First-principles data

We ran r²SCAN on Hf2GeAs (space group P63/mmc) and found that its elastic shear modulus is 75 GPa and its modulus of elasticity is 188 GPa.
We ran r²SCAN on tetragonal Li2Pd2Zn (space group I4/mmm, tetragonal) and found that its elastic shear modulus is 31 GPa and its modulus of elasticity is 76 GPa.
We ran r²SCAN on orthorhombic Rb2YPd5As2 (space group Cmcm, orthorhombic) and found that its elastic shear modulus is 14 GPa and its modulus of elasticity is 36 GPa.
We ran r²SCAN on triclinic HgIn31O48 (space group P-1, triclinic) and found that its elastic shear modulus is 62 GPa and its modulus of elasticity is 165 GPa.
When K2InCr2HfS8 (space group C2/m) is calculated with r²SCAN, the elastic shear modulus is 19 GPa and the modulus of elasticity is 48 GPa.
We ran r²SCAN on orthorhombic lutetium(III) fluoride and found that its elastic shear modulus is 44 GPa and its modulus of elasticity is 112 GPa.
We ran GGA-PBEsol on cubic Pt2HfIn (space group Fm-3m, cubic) and found that its elastic shear modulus is 30 GPa and its modulus of elasticity is 86 GPa.
When CsLiSn2 (space group P1) is calculated with r2SCAN+rVV10, the elastic shear modulus is 10 GPa and the modulus of elasticity is 24 GPa.